{"formula": "amorphous SiO2 with 4.1 OH per nm²", "case": "reaction O-H* + Mo(C6H6)2 → O-Mo(C6H6)(C6H6·H)* at a full inhibitor layer of (dimethylamino)trimethylsilane (bound by SiMe3(NMe2) + H* → SiC3H9* + C2H7N; 2.8 per nm²), 1.45 nm² cell, gas at 10 Pa", "xc": "transition-state theory on r2SCAN+rVV10", "remark": "not checked against measurements; a spectator ligand has slipped on or left its metal; a structure isn't fully relaxed; one patch of a glass that a learned potential made; the slab has a lower form; with estimated vibrations", "base-10 logarithm of the per-site forward rate in s⁻¹ at 250 °C, assuming no reverse reaction": -27.1}